GaIr4Sc2Si3 [P-4m2] was studied in r2SCAN, where its interband ε2 (0.5 eV) equals 52, its interband ε2 (0.75 eV) equals 36, its interband ε2 (1 eV) equals 33, its interband ε2 (1.25 eV) equals 23, its interband ε2 (1.5 eV) equals 23 and its interband ε2 (2 eV) equals 15.